First-principles data

compound  space group  theory  result
ScAsSe2S  Pnma  HSE06  complexity factor of the electrons in HSE06 2.7; electron mass in HSE06, in the lightest direction 0.18 mₑ; electron mass in HSE06, in the heaviest direction 3.00 mₑ; least vertical distance from the electrons' band to the next, near its edge, in HSE06 0.08 eV; assured complexity factor of the electrons in HSE06 2.7; assured density-of-states mass of the electrons in HSE06 0.84 mₑ
hexagonal zirconium cobalt antimonide (ZrCoSb)  P6_3mc, No. 186  r²SCAN  theoretical band gap 0.00 eV
TiTa14V3C9  P3  r²SCAN, intrinsic part, bands filled at 300 K  spin Hall conductivity in r2SCAN -1268 ħ/e S/cm; spin Hall conductivity in r2SCAN with the spin along its own flow 155 ħ/e S/cm
RbWSbO6  Ima2  r²SCAN  bulk modulus 109 GPa